Task: estimate the transition-state theory on HSE06-D3(BJ)//r2SCAN+rVV10 result for MoO2Cl2 adsorbed on a full inhibitor layer of butylphosphonic acid (bound by BuPO3H2 + OH* → PC4H10O3* + H2O; 3.4 per nm²), less one molecule per cell, on amorphous TiO₂ surface with an OH density of 4.1 nm⁻² (1.46 nm² cell) (remark: not checked against measurements; one patch of a glass that a learned potential made; the reference layer relaxed to a lower form; with estimated vibrations).
Answer: activation energy of non-dissociative desorption at 400 °C (Arrhenius) 0.92 eV, lg(k_des/s⁻¹), molecular desorption, T = 250 °C 9.0, lg(k_des/s⁻¹), molecular desorption, T = 400 °C 11.0 and lg(k_des/s⁻¹), molecular desorption, T = 550 °C 12.2